According to transition-state theory on ωB97M-V//r²SCAN+rVV10, the reaction O-[C6H15Si]* + HfCl4 → O-HfCl3* + [C6H15Si]Cl at a full inhibitor layer of butyl(dimethylamino)dimethylsilane (bound by SiMe2(nBu)(NMe2) + H* → SiC6H15* + C2H7N; 2.1 per nm²), less one molecule per cell, on non-crystalline SiO₂ with 4.1 surface OH groups per square nanometer (1.45 nm² cell, gas at 10 Pa) (remark: not checked against measurements; one patch of a glass that a learned potential made; the slab has a lower form; with estimated vibrations) has a common logarithm of the net per-site reaction rate in s⁻¹ at 150 °C, competition from other reactions ignored of -6.1, a common logarithm of the net per-site reaction rate in s⁻¹ at 250 °C, competition from other reactions ignored of -5.1 and a common logarithm of the net per-site reaction rate in s⁻¹ at 350 °C, competition from other reactions ignored of -4.4.